First-principles data

1. trigonal AlTiTaO6 (No. 150): HSE06 calculated least direct gap 4.64 eV, calculated band gap with spin-orbit coupling 4.60 eV
2. rhombohedral Sc2Mn3Ni (No. 166), (11-20) slab: r²SCAN surface energy 1.73 J/m2
3. hexagonal NiGa (No. 191), (0001) slab, no spin: r²SCAN surface energy 1.53 J/m2
4. orthorhombic NiCoSe4 (No. 29): r²SCAN net magnetic moment 0.17 μB/atom
5. MnCoRu6 (Pmm2): r²SCAN shear modulus 147 GPa, Young's modulus 368 GPa
6. TiCoB4 (Pbam): r²SCAN bulk modulus 265 GPa
7. tetragonal Ir2Zn3Sn5 (No. 123): r²SCAN formation energy 0.05 eV/atom
8. Sr5La2Sc2Ti4V2Sb2O17 (I4/mmm): r²SCAN volume 14.4 Å³/atom